Simulation summary

Q: What does r2SCAN give for Ba5Pt2Zn5 (space group C2/m) (remark: metallic, and in good metals electrons carry most of the heat)?
A: The bulk over shear modulus is 2.10, the longitudinal sound speed is 2.64 km/s, the transverse sound speed is 1.43 km/s, the mean sound speed is 1.59 km/s, the Debye temperature is 150 K and the minimum lattice thermal conductivity is 0.31 W/(m K).

Q: What does r²SCAN+rVV10 give for RbK2OBr (space group P4/mmm)?
A: The field gradient Vzz (Rb) is -18.6 ×10²¹ V/m², the field gradient's asymmetry (Rb) is 0.00, the quadrupole coupling size (Rb) is 60.0 MHz, the highest NQR line (Rb) is 30.0 MHz, the field gradient Vzz (K) is -10.0 ×10²¹ V/m² and the field gradient's asymmetry (K) is 0.03.

Task: estimate the r2SCAN result for InSn4Bi (space group C2/m).
Answer: electrons per atom (filled shells, Sn 5p) 2.4, band centre from the Fermi level (filled shells, Sn 5p) -3.07 eV, electrons per atom (filled shells, Bi 6s) 1.8, band centre from the Fermi level (filled shells, Bi 6s) -10.87 eV, electrons per atom (filled shells, Bi 6p) 3.0 and band centre from the Fermi level (filled shells, Bi 6p) -2.75 eV

Task: estimate the r2SCAN result for Tl2Ga2Sb2O7 (space group P-3m1).
Answer: mean Bader charge (Tl) 0.79 e, mean Bader charge (Ga) 1.96 e, mean Bader charge (Sb) 1.84 e and mean Bader charge (O) -1.31 e

Q: What does r2SCAN give for NpPu4O10 (space group I4/m)?
A: The nearest neighbours (Pu–O) is 2.33 Å and the nearest neighbours (Np–O) is 2.34 Å.

Task: estimate the r²SCAN+rVV10 result for Ac2Ni2Br (space group R-3m).
Answer: field gradient Vzz (Ac) -6.50 ×10²¹ V/m², field gradient's asymmetry (Ac) 0.00, field gradient Vzz (Ni) 3.34 ×10²¹ V/m², field gradient's asymmetry (Ni) 0.00, quadrupole coupling size (Ni) 13.1 MHz and highest NQR line (Ni) 6.55 MHz

Task: estimate the r2SCAN result for PdPt2Ga6 (space group P-3m1).
Answer: electrons per atom (filled shells, Ga 4p) 2.0 and band centre from the Fermi level (filled shells, Ga 4p) -3.88 eV

Q: What does r²SCAN+rVV10 shifted to the HSE06 gap give for Ba2HfTe2S2 (space group I4/mmm)?
A: The refractive index at long wavelengths is 2.78, the electronic permittivity is 7.73, the refractive index at 589 nm is 3.23, the birefringence at long wavelengths is 0.119, the birefringence at 589 nm is 0.087 and the onset of direct absorption at 1 per μm is 1.61 eV.

Q: What does r²SCAN+U give for GdCrVO6 (space group Cc)?
A: The electron mass (along b) is 5.5 m_e and the electron mass (normal to the bc plane) is 5.7 m_e.

Task: estimate the r2SCAN result for La2Pt3Zn2 (space group Cmcm).
Answer: calculated band gap with spin-orbit coupling 0.00 eV

In the lab, PbTiO3 (P4mm) shows a refractive index of 2.6977 (at 589 nm) and an electronic permittivity of 6.25.
Q: What does r²SCAN shifted to the HSE06 gap give for PbTiO3 (space group R-3)?
A: The refractive index at long wavelengths is 2.19, the electronic permittivity is 4.80, the refractive index at 589 nm is 2.28, the birefringence at long wavelengths is 0.074, the birefringence at 589 nm is 0.080 and the Abbe number is 18.

Task: estimate the r2SCAN result for Nb2FePtSn2 (space group I-42d).
Answer: bulk modulus 171 GPa

Task: estimate the r2SCAN result for ScMgPdPt (space group P4mm).
Answer: colour CIELAB (L*) 79, colour CIELAB (a*) 3, colour CIELAB (b*) 5 and colour CIELAB (C*) 6

Task: estimate the r2SCAN result for MgAgInSn (space group Cm).
Answer: permittivity at 633 nm (ε1) -6.0 and permittivity at 633 nm (ε2) 33

Q: What does HSE06 give for NpCl3 (space group P63/m)?
A: The calculated band gap is 3.74 eV.

Task: estimate the r²SCAN+rVV10 shifted to the HSE06 gap result for AlAsS4 (space group P-42c).
Answer: onset of direct absorption at 1 per μm 3.36 eV, calculated onset above band gap 0.28 eV, onset of direct absorption at 10 per μm 3.47 eV, direct absorption at 589 nm 0.00 per μm and efficiency of an ideal solar cell 0.5 μm thick by direct absorption 1.8 %

Q: What does r²SCAN+rVV10 give for Ag2SnGeSe4 (space group Pmn21)?
A: The elastic constant (C11) is 113 GPa, the elastic constant (C12) is 31.7 GPa, the elastic constant (C13) is 28.4 GPa, the elastic constant (C22) is 53.7 GPa, the elastic constant (C23) is 21.1 GPa and the elastic constant (C33) is 65.1 GPa.

Q: What does r2SCAN give for Y2PdAg (space group P4/mmm)?
A: The field gradient Vzz (Y) is 0.06 ×10²¹ V/m², the field gradient's asymmetry (Y) is 0.00, the field gradient Vzz (Pd) is -0.74 ×10²¹ V/m², the field gradient's asymmetry (Pd) is 0.00, the quadrupole coupling size (Pd) is 11.9 MHz and the highest NQR line (Pd) is 3.56 MHz.

Task: estimate the r²SCAN+rVV10 result for Li2PoBr6 (space group P-31m).
Answer: field gradient Vzz (Li) -0.006 ×10²¹ V/m², field gradient's asymmetry (Li) 0.00, quadrupole coupling size (Li) 0.0054 MHz, highest NQR line (Li) 0.0027 MHz, field gradient Vzz (Po) -1.29 ×10²¹ V/m² and field gradient's asymmetry (Po) 0.00

Task: estimate the r2SCAN result for V12P7 (space group P-6).
Answer: states at the Fermi level 0.49 per eV per atom

Task: estimate the r2SCAN result for ZrFeP (space group P4/nmm).
Answer: energy of formation -1.03 eV per atom

Task: estimate the r2SCAN result for La2Zn3Si (space group Fmmm).
Answer: log moment slope with log volume 1.96 and hydrostatic bulk modulus 66.0 GPa

Task: estimate the r²SCAN+rVV10 result for Fr2KBr3 (space group P-3m1).
Answer: distance to the next valence band 0.00 eV

Q: What does r²SCAN+U shifted to the HSE06 gap give for CaLa2VO6 (space group R-3)?
A: The refractive index at 589 nm (across c) is 2.19 and the refractive index at 589 nm (along c) is 2.17.

Q: What does r²SCAN shifted to the HSE06 gap give for CsHgAsO4 (space group P-1)?
A: The onset of direct absorption at 1 per μm is 4.07 eV, the calculated onset above band gap is 0.57 eV, the onset of direct absorption at 10 per μm is 4.99 eV, the direct absorption at 589 nm is 0.00 per μm and the efficiency of an ideal solar cell 0.5 μm thick by direct absorption is 0.2 %.

Task: estimate the r²SCAN+U result for Rb4Np3PuO12 (space group C2/m).
Answer: electrons per atom (filled shells, Pu 6d) 1.4, band centre from the valence band top (filled shells, Pu 6d) -3.54 eV, electrons per atom (filled shells, Pu 5f) 4.8, band centre from the valence band top (filled shells, Pu 5f) -1.55 eV, electrons per atom (filled shells, O 2p) 4.7 and band centre from the valence band top (filled shells, O 2p) -2.71 eV

Q: What does r²SCAN+U give for Ac2MnCrO6 (space group Cmmm)?
A: The mean Bader charge (Mn) is 1.82 e, the mean Bader charge (Cr) is 1.84 e, the mean Bader charge (Ac) is 2.28 e and the mean Bader charge (O) is -1.37 e.

Task: estimate the r²SCAN+rVV10 result for AgIrTe4 (space group P2/m).
Answer: plasma frequency 2.39 eV, rms Fermi velocity 4.65 ×10⁵ m/s, resistivity times mean free path 42.2 ×10⁻¹⁶ Ω m², lowest plasma frequency 1.40 eV, highest plasma frequency 2.89 eV and resistivity times mean free path along best axis 31.5 ×10⁻¹⁶ Ω m²

Task: estimate the r2SCAN result for YTaIr2Al (space group I-4m2).
Answer: mean interband ε2 from 800 to 2500 nm 35

Q: What does r2SCAN give for Fe2NiCu (space group P4mm)?
A: The mean Bader charge (Fe) is 0.16 e, the mean Bader charge (Ni) is -0.20 e and the mean Bader charge (Cu) is -0.12 e.

Q: What does r2SCAN give for CaCd2NpO6 (space group R3)?
A: The distance to the next valence band of its spin is 0.53 eV and the distance to the valence top of the other spin is 0.50 eV.

Task: estimate the r²SCAN shifted to the HSE06 gap + spin-orbit coupling result for FrLiZnPo2 (space group I-4m2).
Answer: calculated onset above band gap 0.11 eV, onset of direct absorption at 10 per μm 1.96 eV, direct absorption at 589 nm 14 per μm and efficiency of an ideal solar cell 0.5 μm thick by direct absorption 17.9 %